Computed values

adsorbed RuCl2 on Ru(0001) | r2SCAN+rVV10//rev-vdW-DF2 (remark: the same calculation in rev-vdW-DF2 missed its lab check) | formation energy (against Ru(s), HCl(g) and H2(g)) -2.02 eV
atomic H adsorbed on Rh(111) precovered with 10.2 H per nm², 1.57 nm² cell | r2SCAN+rVV10//rev-vdW-DF2 (remark: the same calculation in rev-vdW-DF2 missed its lab check on clean surfaces; the slab's lower magnetic state isn't used) | formation energy (against H2(g)) -0.60 eV
chlorine substituting for oxygen in amorphous InGaZnO4 with a low density of 4.75 g/cm³, replacing O that had bonds to Ga (1.88 Å), In (2.10 and 2.22 Å) and Zn (2.48 Å), n-type limit (EF at CBM), ½Cl2 and ½O2 reservoirs | HSE06 (relaxed in HSE06) (remark: a learned potential made the glass; not checked against measurements; one site in one model; may include the glass's own relaxation) | formation energy (charge +1) 1.95 eV
COOH on ethylbenzene-modified Mo(110) (1.7 ethylbenzene molecules nm⁻²), 1.75 nm² cell, PhEt: ethylbenzene | r2SCAN+rVV10//rev-vdW-DF2 (remark: the same calculation in rev-vdW-DF2 missed its lab check on clean surfaces; the search may have missed a lower arrangement of the layer) | formation energy (against H2O(g), CH4(g) and H2(g)) 0.52 eV
N-for-O substitution in amorphous Ga-Zn oxide with 1 Ga to every 1 Zn, O site originally coordinated by two Ga (1.83, 1.84 Å) and one Zn (1.98 Å), Fermi level at the CBM, referenced to ½N2 and ½O2 | r²SCAN (remark: a learned potential made the glass; not checked against measurements, and a related check on crystals missed; a single hole may be bound too weakly; one site in one model) | formation energy (charge 0) 4.43 eV
interstitial F in a non-crystalline In-Ga-Zn mixed oxide (In:Ga:Zn = 2:1:3 by moles of metal), at a site where it rests at charge -1 as a fluoride ion, with F bonded to Zn at 1.99 Å, Zn at 2.00 Å, Zn at 2.34 Å, Zn at 2.36 Å, Fermi level at the conduction band minimum, against ½F2 | HSE06 (relaxed in HSE06) (remark: a learned potential made the glass; not checked against measurements; one site in one model; includes a lasting rearrangement of the glass) | formation energy (charge -1) -2.75 eV
IrOCp adsorbed on Ir(211) | r2SCAN+rVV10//rev-vdW-DF2 (remark: the same calculation in rev-vdW-DF2 missed its lab check; some starts fell apart, so it may be short-lived) | formation energy (against Ir(s), CH4(g), H2O(g) and H2(g)) 4.77 eV
Hf(NH)Cl3 on Hf/N-terminated HfN(100) | rev-vdW-DF2 (remark: this method missed its lab check) | formation energy (against Hf(s), HCl(g), NH3(g) and H2(g)) -9.04 eV
Al(CH3)2Cl2 on Al/Co-terminated CoAl(110) | rev-vdW-DF2 (remark: this method missed its lab check; a bond is so stretched that an adsorbate may be little more than its pieces; a pose with a barely broken bond is lower; some starts fell apart, so it may be short-lived) | formation energy (against Al(s), CH4(g), HCl(g) and H2(g)) -3.08 eV
atomic Co adsorbed on Si-terminated CoSi2(111) precovered with 2.7 Co per nm², simulation cell of 1.12 nm² in the surface plane | rev-vdW-DF2 (remark: this method missed its lab check on clean surfaces) | formation energy (against Co(s)) 0.04 eV | change in adsorption energy from the clean surface (positive if weaker) 0.27 eV
near-interface V_Si in a SiO2/Si0.75Ge0.25(001) stack (Si0.75Ge0.25 strained to Si), 4.8 Å into the Si0.75Ge0.25 from interface 2, at a site bonded to 1 Ge + 3 Si, Fermi level at the VBM of Si0.75Ge0.25, against Si | HSE (remark: one site in one model; a nearby site is lower; a lower state of another sort isn't counted; not checked against measurements) | formation energy (charge +1) 3.56 eV | formation energy (charge 0) 3.40 eV | formation energy (charge -1) 3.92 eV
B adatom on W(110) | optB88-vdW//rev-vdW-DF2 (remark: the same calculation in rev-vdW-DF2 missed its lab check) | formation energy (against BH3(g) and H2(g)) -1.05 eV